At the r²SCAN+rVV10 level, yttrium and tungsten co-doped HfO2, monoclinic P21/c polymorph, 6.25% and 3.12% of cation sites respectively (0 GPa, Hf29Y2WO64 quasirandom supercell, single configuration) shows a β of 99.2 ° and a V per cation of 34.50 Å^3.

According to r²SCAN+rVV10, monoclinic (P21/c) Hf0.5Zr0.5O2 with Ca on 3.12% of the cation sites and W on 3.12% of the cation sites (stress-free, one quasi-random Hf15Zr15CaWO64 cell) has a β of 99.1 ° and a V per cation of 34.63 Å^3.